Compound  Symmetry  System  Method  Remark  Result
amorphous TiSi2O6  -  one CH4 molecule, at one cell's bottleneck, in a ring of 3 Ti, 4 Si and 7 O atoms, centred 2.17 Å from the nearest atom of the undisturbed glass, closest contact H to O 2.09 Å  rev-vdW-DF2 on r²SCAN+rVV10 geometries  not checked against measurements; a learned potential made the glass; counted from a lower form of the glass  activation energy for diffusion, from the most stable site to the top of the easiest path through the glass 1.92 eV
Si–O bond cleavage in SiF₃-OSi(OH)₃ (a cluster model of SiO₂) by HF in aqueous solution  -  2 added explicit waters, c(etchant) = 1 mol/L, along the associative path  ωB97M-V/SMD//B3LYP-D4  this method missed its lab check  overall free-energy barrier ΔG‡ (25 °C, largest climb from the reactants or any earlier minimum) 38.4 kJ/mol; log10 of the Eyring rate constant per bond (s⁻¹) at 25 °C and 1 M etchant 6.1; Eyring log(k2/M⁻¹ s⁻¹) per bond at 25 °C and infinite dilution 6.1
hydroxylated monoclinic HfO₂(1̄11) surface (2.3 terminal OH/nm², 2.3 bridging OH/nm²)  -  C atom (bonded to 3 H and C; one of 12 alike) of intact adsorbed Hf(OtBu)4, adsorption density 0.57 nm⁻²  HSE06 ΔSCF on r²SCAN+rVV10 geometries  not checked against measurements  core-level C 1s binding-energy shift (relative to C bonded to 3 H and C in gaseous Hf(OtBu)4) -0.59 eV
SiH₂I₂* on Si-terminated PtSi(011) (b < a < c) at a preadsorbed F coverage of 10.1 nm⁻²  -  1.58 nm² of surface per periodic cell  r²SCAN+rVV10//rev-vdW-DF2  the same calculation in rev-vdW-DF2 missed its lab check on clean surfaces; the surface itself rearranges; the layer rearranges into a lower form than its reference; an adsorbed state may be short-lived; it may split as it lands; the layer has a lower arrangement that the search missed; may include a further rebuilding of the surface; it binds differently on the clean surface  change in adsorbate binding energy from the clean surface (positive = weakened, negative = strengthened) 0.17 eV
amorphous In-Ga-Zn oxide (In:Ga:Zn = 2:1:2)  -  O atom (neighbours Ga at 1.85 Å (which has 4 O), Zn at 2.04 Å (3 O), In at 2.18 Å (5 O), Zn at 2.43 Å (5 O); 3.59 Å from the defect) at an O vacancy with one H 3.5 Å away (charge -1; as H on metal; the missing O was bonded to 2 In and 1 Zn; the metals nearest to the vacant site are In at 1.6 Å, Zn at 1.7 Å, Zn at 1.8 Å, In at 3.6 Å and Zn at 4.0 Å)  HSE06 ΔSCF on r²SCAN geometries  not checked against measurements; a learned potential made the glass; metals trap two of the electrons, and in HSE06 such forms are almost never as stable as charge +1; without the cell's charged background, about 0.2 eV higher per unit of positive charge  O 1s BE shift vs. mean O BE of the defect-free film -0.05 eV
N2 O1 Si2  Cmc2₁  P-for-Si substitution  r²SCAN with HSE06 band edges  an unsure finite-size correction; such peaks were too low in GaN; this method missed its lab check on levels  luminescence band maximum for radiative capture of a hole by the defect with charge -3 4.17 eV
Zr(CH₃O)(CH₃)* splitting into Zr(CH₃)* and CH₃O* on the (110) facet of D0₂₃-ZrAl₃, Al-terminated  -  -  RPBE//rev-vdW-DF2  this method puts whole depositions too far uphill  reaction energy relative to isolated adsorbed species, without coadsorbate interactions 0.36 eV
gas-phase proton-transfer reaction WBr₅ + H₂O₂ → W(OOH)Br₄ + HBr  -  -  transition-state theory with Eckart tunneling on ωB97M-V//ωB97X-D3(BJ)  this method missed its lab check on rates; strong spin-orbit coupling is left out  log₁₀ reaction probability per collision (100 °C, high-pressure limit) -8.0; log₁₀ reaction probability per collision (200 °C, high-pressure limit) -7.5; log₁₀ reaction probability per collision (300 °C, high-pressure limit) -7.1; log₁₀ reaction probability per collision (400 °C, high-pressure limit) -6.8
alpha-GaN  -  defect pair of a Sn-for-Ga substitution and a Li-for-Ga substitution, charge 0, spin 1/2, about C1 symmetry, nucleus: Ga with 4 N at 1.93 to 1.95 Å, 1.94 Å from the atom with the most spin  r²SCAN on HSE06 geometries  -  ⁶⁹Ga quadrupolar coupling constant CQ 10.8 MHz; net unpaired spin inside the atomic Voronoi polyhedron -0.006 electrons
α-Al₂O₃  -  defect pair of an Al vacancy defect and a Ga-for-Al substitution, charge -1, spin 1, about C1 symmetry, nucleus: O with 4 Al at 1.86 to 2.04 Å, 9.21 Å from the atom with the most spin  hybrid DFT (HSE06)  -  Fermi contact hyperfine coupling a_iso of ¹⁷O -8.94 MHz; ¹⁷O dipolar hyperfine coupling T (A∥ = a_iso + 2T) -9.84 MHz; eQV_zz/h at the ¹⁷O nucleus -0.97 MHz; η 0.86; net unpaired spin inside the atomic Voronoi polyhedron 0.111 electrons; local s-channel spin population (PAW-sphere projection) 0.003 electrons
supported Sn_6 cluster on SiC(0001) (4H polytype, one terminal H on every top Si site)  -  energetically preferred flat adsorption geometry  r²SCAN+rVV10  -  r_min(Sn-Sn) within the cluster 2.80 angstrom; minimum distance to surface H atoms 3.15 angstrom; net Bader charge of the cluster 0.09 e; cluster net spin magnetic moment from Hirshfeld analysis 1.8 Bohr magnetons; adhesion energy from a single-point free-cluster reference at the supported geometry (positive if bound) 0.75 eV
isolated Ir adatom on clean β-Mo₂N(001)  -  -  RPBE  the same calculation in r2SCAN+rVV10 missed its lab check on barriers; the adatom is metastable, as it's lower once it enters or rearranges the surface  minimum activation energy for surface diffusion by hopping 1.446 eV; hopping diffusion barrier E_hop along the next-easiest direction after the easiest 1.451 eV
reaction Al(CH3)2Cl* → Al(CH3)Cl* + CH3* on Al-terminated γ-TiAl(110) precovered with 6.6 I per nm²  -  1.37 nm² of surface per periodic cell  harmonic transition-state theory on optB88-vdW//rev-vdW-DF2  the same calculation in rev-vdW-DF2 missed its lab check on clean surfaces' barriers; the surface itself rearranges; the layer rearranges into a higher form than its reference, and a lower one may exist; an adsorbed state may be short-lived; the saddle has no imaginary mode on a rigid slab; may include a further rebuilding of the surface; may be too fast, as any rise to the separated fragments isn't counted  log10 k_fwd (s⁻¹) at 200 °C -15.3; log10 k_fwd (s⁻¹) at 300 °C -10.8; log10 k_fwd (s⁻¹) at 400 °C -7.6
amorphous In-Zn oxide (In:Zn = 1:3)  -  Zn atom (bonded to 4 O; 3.31 Å from the defect) at an O vacancy with one H 3.4 Å away (charge -1; as H on metal; the missing O was bonded to 3 In and 1 Zn; the metals nearest to the vacant site are In at 1.7 Å, Zn at 2.0 Å, Zn at 2.2 Å, Zn at 2.7 Å and Zn at 3.0 Å)  LAK on r²SCAN geometries  such values missed their lab check; a learned potential made the glass; it may ionize in a larger cell; metals trap two of the electrons, and in HSE06 such forms are almost never as stable as charge +1  C_Q(⁶⁷Zn) 16.4 MHz
substitutional F on the O site in amorphous Ga-Zn-O (Ga:Zn = 1:2)  -  EF at the CBM, chemical potentials referenced to ½F₂ and ½O₂  HISS  a learned potential made the glass; not checked against measurements  standard deviation of the defect formation energy across sites (q = +1) 0.38 eV
reaction 11/3 Ni2Al3(s) + Ni(acac)2(g) → 4/3 Al2O3(s) + 25/3 NiAl(s) + 13/2 C(s) + 7/2 CH4(g)  -  acac: acetylacetonate  r²SCAN+rVV10//rev-vdW-DF2  this method missed its lab check, putting depositions too far uphill  reaction energy from total electronic energies -17.00 eV; reaction free energy at 200 °C with each gas at 1 bar -18.23 eV; reaction free energy at 300 °C with each gas at 1 bar -18.43 eV; reaction free energy at 400 °C with each gas at 1 bar -18.62 eV